formula, symmetry, case, method, remark, result
Mg4GaSn, "P4/mmm, No. 123", -, r2SCAN, -, density of states within about 0.4 eV of the Fermi level 0.328 states/eV per atom; shear modulus (Hill average) 28.23 GPa; Young's modulus (Hill average) 70.33 GPa; elastic constant C11 83.20 GPa; elastic constant C12 23.55 GPa; elastic constant C13 30.14 GPa
ordered Sr0.75Ca0.25Al2, "R3m, No. 160", "Ba-for-Sr substitution (BaSr) (next to 12 Al, 3 Ca and 1 Sr), 1 in every 12 substituted", vdW-DF-cx, -, density of states within about 0.4 eV of the Fermi level 0.550 states/eV per atom
Ba7Al4Ge9, "Fmm2, No. 42", "neutral Ba vacancy (VBa) (13-fold site), periodic cell with 40 atoms", PBEsol, -, density of states within about 0.4 eV of the Fermi level 0.345 states/eV per atom
HfTiNb2Ge2, Fmm2, -, LDA, -, density of states within about 0.4 eV of the Fermi level 0.561 states/eV per atom
Mn4C, "Pm-3m, No. 221", "neutral Mn vacancy (VMn) (14-fold site), periodic cell with 40 atoms", r2SCAN+rVV10, -, density of states within about 0.4 eV of the Fermi level 0.726 states/eV per atom; spin polarisation near the Fermi level -29.55 %; net spin moment of the cell 97.09 μB; largest spin moment on one atom 4.128 μB
Sc5HfN6, "C2/m, No. 12", -, HSE03, -, density of states within about 0.4 eV of the Fermi level 0.110 states/eV per atom
AuAg2, "I4/mmm, No. 139", "Pt-for-Ag substitution (PtAg), 1 in every 18 substituted", r2SCAN+SOC, doubtful, density of states within about 0.4 eV of the Fermi level 0.240 states/eV per atom
Ca2AuGa, "P4/mmm, No. 123", "neutral Ga vacancy (VGa), periodic cell with 32 atoms", PBEsol, -, density of states within about 0.4 eV of the Fermi level 0.584 states/eV per atom